compound	case	theory	remark	log10 of the reaction probability per incident gas molecule at 300 °C
reaction Ru(hfac)2(CO)2* → Ru(hfac)2(CO)* + CO* on Ru(0001) precovered with 12.6 Si per nm²	1.59 nm² cell, hfac: hexafluoroacetylacetonate	harmonic transition-state theory on rev-vdW-DF2	this method missed its lab check on clean surfaces' barriers; the layer has a lower arrangement that the search missed; the surface itself rearranges; the search may have missed a lower arrangement of the layer; may be too fast, as any rise to the separated fragments isn't counted	-5.6